First-principles data

(001)-(2×1) surface of Si with a Ge surface layer one atom thick, clean away from the reaction site, reaction SiHCl* → SiCl* + H* (decomposition of an adsorbed fragment; the group's H moves to a surface Ge atom that is bonded to its site) bridging neighbouring atoms of two dimers in one row (Ge and Ge), slab model with a 2.36 nm² lateral cell by transition-state theory on HSE06-D3(BJ)//r2SCAN+rVV10 (remark: r2SCAN+rVV10 missed its lab check on barriers; a state with two lone dangling bonds may have a lower, spin-polarized form) -> log10 of the rate coefficient in s⁻¹ for crossing the barrier from the path's starting point at 400 °C 6.0, log10 of the rate coefficient in s⁻¹ for crossing the barrier from the path's starting point at 600 °C 7.7, log10 of the rate coefficient in s⁻¹ for crossing the barrier from the path's starting point at 800 °C 8.8, log10 of the rate coefficient in s⁻¹ for crossing the barrier from the path's starting point at 1000 °C 9.6
amorphous In-Zn oxide (In:Zn = 2:1), O atom (bonded to 2 In and 2 Zn; 3.95 Å from the defect) at an O vacancy holding one H (charge +1; as H on metal; the missing O was bonded to 2 In and 2 Zn; nearest metals In at 2.1 Å, Zn at 2.2 Å, Zn at 2.6 Å, In at 2.6 Å and Zn at 3.3 Å) by HSE06 on r2SCAN geometries (remark: such values missed their lab check; a learned potential made the glass) -> C_Q(¹⁷O) 2.05 MHz
IGZO (ZnInGaO₄) (#160), As dopant on an In site, BTE-RTA at 300 K, ordered configuration, neutral defect density 1 × 10^20 cm^-3 by PBEsol (partly with r2SCAN force constants) + T-matrix and Boltzmann transport (remark: the same calculation in r2SCAN missed its lab check; the real, disordered material conducts heat much less well) -> phonon frequency at 50% cumulative lattice thermal conductivity 1.3 THz, MFP at the 50% point of the phonon thermal conductivity accumulation function 230 nm
N substituting for O, with H added, near the a-Al₂O₃/a-InGaZnO₄ interface, at a depth of 2.7 Å in amorphous InGaZnO₄ from interface 2 by TASK (remark: one site in one model; includes a wider rearrangement of the stack; an unsure charge correction; its depth differs with its charge; the same calculation in HSE06 missed its lab check) -> E(+3/0) − EV, with EV of amorphous InGaZnO₄ 1.01 eV
the gas-phase reaction ReBr2 → ReBr + Br by PBE0-D3(BJ) (remark: a ground state's spin is unsure) -> bond dissociation enthalpy at 298 K 421.4 kJ/mol, ΔrS(298 K, 1 bar) 127 J/(mol K)
B in an interstitial position at the (011) twin GB of C54 TiSi₂, 1 solute atom per 1.13 nm², axes chosen with a < b < c by r2SCAN meta-GGA (remark: not checked against measurements) -> lowest segregation energy relative to an interstitial site in bulk TiSi₂ (negative = favored) -0.09 eV
Ni adatom on free-standing phosphorene by r2SCAN+rVV10 (remark: the carrier is lower when delocalised; the same atoms are lower as another defect; such values missed their lab check) -> (0/−1) charge transition level above the VBM 1.63 eV, (0/−1) charge transition level below the CBM -0.60 eV, CTL (0/-1) w.r.t. vacuum -3.56 eV
bare Co(0001), reaction CoCp2 → Co(C5H5)* + C5H5* (CoCp2 = bis(cyclopentadienyl)cobalt) at a full inhibitor layer of aniline (bound by aniline → C6H6N* + ½ H2; 2.0 per nm²), less one molecule per cell,, 1.47 nm² cell by rev-vdW-DF2//r2SCAN+rVV10 (remark: not checked against measurements; from a constrained structure, not a true saddle) -> saddle-point energy relative to the isolated reactants -0.35 eV, activation barrier relative to the adsorbed state 0.68 eV, transition-state destabilization by the inhibitor (positive if raised), inhibited minus uninhibited surface at their respective best sites 0.51 eV
cubic indium sesquioxide, Y dopant on an In site, ground-state configuration in each charge state by DD-r2SCAN (remark: not checked against measurements) -> relaxation volume ΔV_rel of the 0 charge state 4.9 Å³, lowest (most negative or least positive) strain derivative of the formation energy among defect orientations, (001) biaxial tension, q = 0 -63 meV/%, maximum dE_f/dε over defect orientations for biaxial tensile strain in the (001) plane, charge state 0 -50 meV/%, strain sensitivity of the defect formation energy under [110] uniaxial tensile stress, signed minimum over orientations (q = 0) -35 meV/%, strain derivative of the defect formation energy for uniaxial stress along [110] (tensile strain positive), charge state 0, maximum over defect orientations 0 meV/%
non-crystalline Al₂O₃ with 7.2 surface OH groups per square nanometer, inhibitor layer of pentanenitrile (bound by BuCN + H* → C5H10N*), 1.11 nm² of surface per supercell by optB88-vdW//r2SCAN+rVV10 (remark: r2SCAN+rVV10 missed its lab check on layers' densities and losses; one patch of a glass that a learned potential made; sensitive to the site; the slab has a lower form; this layer may not form) -> saturation coverage, until sites run out or further molecules gain over 0.5 eV less than the first 4.5 molecules per nm²
aqueous reaction SiF₂NH(SiH₂NH)₂ (ring cluster model of silicon nitride) + HF with Si–N cleavage at SiF₂-NH, plus 3 explicit H2O, etchant conc. 1 M, proceeding associatively by B3LYP-D4/C-PCM (remark: this method missed its lab check; ωB97M-V's Si-N barriers are far below those from measured etch rates) -> rise in G at 25 °C evaluated between the same two points as the ωB97M-V barrier 57.8 kJ/mol
NbAs (I41md), free-standing 1.13 nm thick (112) film, 10 atomic layers, unlike faces with the top one Nb-terminated, 300 K, current along [11-1] by PBEsol on rescaled r2SCAN geometries (remark: not checked against measurements; functionals differ widely on its moments) -> ballistic electrical conductance per unit transverse length 2.82 G₀/nm, Sharvin conductance per unit cross section GSh/A 0.195 ×10¹⁵ S/m², ballistic conductance per unit area relative to bulk 5.98, conductivity normalised by its bulk value at the same constant τ 2.95, relative contribution of the majority spin channel to the total ballistic conductance 44 %
an isolated pair of neutral Cr and Ta atoms, lowest electronic state found, the interaction energy over the bare nuclei's repulsion by scalar-relativistic r2SCAN (remark: not checked against measurements; lacks spin-orbit coupling, which matters here) -> screening function at r = 1.6 Å 9.85e-05, screening function at r = 1.8 Å -8.99e-05, screening function at r = 2 Å -0.000140
Si(100)-(2×1) with two Cl atoms per dimer, one at each end, C atom (in C4H10Al; bonded to 3 H and C; one of 2 alike) of reacted AlEt3 (split into C4H10AlCl (with Cl from the slab, with no bond to the surface) and C2H5 (on Si)), adsorption density 0.85 nm⁻² by PBEsol ΔSCF on r2SCAN+rVV10 geometries (remark: its lab check passed, but had no case like this; other products may be lower) -> C 1s binding energy (referenced to the vacuum level of the adsorbate-free surface, calibrated to one measured line) 289.43 eV
nonpolar orthorhombic Pbcn HfO₂ co-doped with 6.25% Nb on the cation sublattice and 3.12% N on the anion sublattice, zero pressure, one Hf₃₀Nb₂O₆₂N₂ SQS by r2SCAN+rVV10 -> effective coordination of N atoms 2.3, mean bond distance of N to its bonded neighbours 1.965 Å
Sc segregated at the Σ5 (310)[001] symmetric tilt grain boundary in bcc Mo, area per solute atom of 0.78 nm² by r2SCAN meta-GGA (remark: not checked against measurements) -> ΔE_seg,FS from substitutional bulk Mo, minimum-energy site on either fracture surface, negative if bound -1.71 eV
CH₃CH₂CH₃* → CH₃CH₂CH₂* + H* on N/Ti-terminated TiN(100) by rev-vdW-DF2 (remark: this method missed its lab check) -> activation energy (Ea) relative to the adsorbed reactant state 1.49 eV, apparent activation energy relative to the gas-phase reactant 1.14 eV
electron-induced cleavage of a free FeBr₂(CO)₂ molecule into neutral FeBr₂(CO), the CO⁺ fragment ion and 2 outgoing electrons by ωB97M-V//ωB97X-D3(BJ) (remark: not checked against measurements) -> 0 K thermochemical limit for the reaction 14.73 eV
romarchite (stannous oxide), Br dopant on an O site by HSE06 hybrid DFT (remark: this method missed its lab check) -> highest stable charge q 1 e, lowest stable charge state q 0.00 e
amorphous In-Ga-O with In:Ga = 1:1, In atom (bonded to 6 O; 2.85 Å from the defect) at interstitial H (charge -1; as a hydroxyl; nearest metals Ga at 2.3 Å, In at 2.5 Å, In at 2.7 Å, In at 2.7 Å and In at 2.9 Å) by HSE06 on r2SCAN geometries (remark: such values missed their lab check, which had only other elements; a learned potential made the glass; metals trap two of the electrons, and in HSE06 such forms are almost never as stable as charge +1; the sign means little, as η is near 1) -> ¹¹⁵In C_Q -180 MHz
iridium (Ir) (#225), Mo_Ir at the ISF on the (111) plane by r2SCAN meta-GGA (remark: not checked against measurements) -> ΔE_seg (site adjacent to the fault plane, nearest position, negative = segregation favored) -0.285 eV
gaseous GeF3Br, name: bromotrifluorogermane by ωB97M-V//ωB97X-D3(BJ) -> energy of the optimised cation relative to the vertically ionised molecule -0.56 eV, E(anion, optimized) − E(anion, neutral geometry) -1.42 eV
Hf₄CuSi₄ (#12), structure optimized with r2SCAN, axes chosen so that a > c > b by LAK + Boltzmann transport with a constant mean free path (remark: not checked against measurements) -> transverse orbital magnetoresistance ratio averaged over three axes for field times mean free path of 100 T nm 1.5 %, transverse orbital magnetoresistance ratio averaged over three axes for field times mean free path of 1000 T nm 45 %, orbital Δρ/ρ (B ∥ I, three-axis average, Bℓ = 100 T nm) 0.95 %, orbital Δρ/ρ (B ∥ I, three-axis average, Bℓ = 1000 T nm) 26 %
hafnium zirconate (HfZrO₄) (#2), P dopant on a Hf site, alloy with ordered site occupancies by HSE06 hybrid DFT (remark: this method missed its lab check) -> highest stable charge q 1 e, lowest stable charge state q -1 e
Ti (P63/mmc), F trapped at a vacancy, F next to 5 Ti, including the vacancy's formation, F taken from HF with release of H2 by r2SCAN meta-GGA (remark: not checked against measurements) -> solution energy without ZPE correction 0.55 eV, heat of solution with zero-point correction 0.49 eV
the gas-phase dissociation WH⁺ → W + H⁺ by ωB97M-V//ωB97X-D3(BJ) (remark: not checked against measurements; includes a large, rough spin-orbit shift; a ground state's spin is unsure) -> energy of dissociation at 0 K 8.41 eV
wurtzite AlN (P63mc), Ge on N's site, charge +1, spin 1, about Cs symmetry, nucleus: Ge with 4 Al at 2.28 to 2.42 Å, part of the defect and with the most spin by r2SCAN on HSE06 geometries (remark: the isotropic part lacks core polarization) -> isotropic ⁷³Ge hyperfine constant 11.9 MHz, ⁷³Ge axial hyperfine parameter b (defined by A∥ = a + 2b) 16.5 MHz
gas-phase reaction HfCp2Cl2 + SiH3NHSiH3 → Hf(N(SiH3)2)CpCl2 + CpH, second reactant: a molecular model of an imide bridge; surface modeled: silicon nitride by PW6B95-D3(BJ)//ωB97X-D3(BJ) (remark: not checked against measurements) -> ΔH‡(298 K) relative to separated reactants on the singlet surface 117.8 kJ/mol
gas-phase ion-pair formation e⁻ + GeMeI2 → GeI2⁻ + CH3⁺ + e⁻ by CCSD(T)//ωB97X-D3(BJ) (remark: not checked against measurements) -> 0 K thermochemical limit for the reaction 9.33 eV
F-43m phase of SiGe with B-for-Ge substitution at 6.25% of the Ge positions (doping level 1.5×10²¹ cm⁻³), chemically ordered alloy, periodic neutral impurities, r2SCAN lattice of the undoped host, spin-orbit coupling neglected by r2SCAN meta-GGA (remark: the same calculation in HSE06 missed its lab check) -> conductivity effective mass of the undoped host with the same number of holes in the rigid-band model 0.347 m0, rigid-band unscreened plasma energy of the pristine host at equal hole density 2.41 eV
alpha-germanium, substitutional In by HSE06 hybrid DFT (remark: an unsure finite-size correction; spin-orbit coupling matters here, and is left out; may be too deep; this method missed its lab check) -> (0/−1) charge transition level above the VBM 0.08 eV, (0/−1) charge transition level below the CBM 0.68 eV [measured: Ge (Fd-3m): defect level above the valence band = 11.99 meV, or 0.01199 eV (for In, acceptor); Ge (diamond, Fd-3m): defect level above the valence band = 0.0112 eV (for In, acceptor)]
GeS₂ (amorphous), one H2 molecule, min.-energy site, 1 cell, d(center–nearest atom) = 3.12 Å in pristine glass, min. contact d(H···S) = 2.98 Å by PBE0-D3(BJ) on r2SCAN+rVV10 geometries (remark: not checked against measurements; a learned potential made the glass) -> insertion energy (from the gas phase, negative when bound) -0.15 eV